Task: estimate the rVV10 result for InGa2TeSe2 (P3m1).
Answer: lowest zone-centre optic mode frequency (negative when imaginary) 15.55 cm-1

Task: estimate the DFT (PBEsol) result for CsRbInGaO4 (I-4) (at 9 GPa).
Answer: lowest zone-centre optic mode frequency (negative when imaginary) 88.19 cm-1, mean high-frequency relative permittivity 3.842 and polarization-averaged long-wavelength refractive index 1.960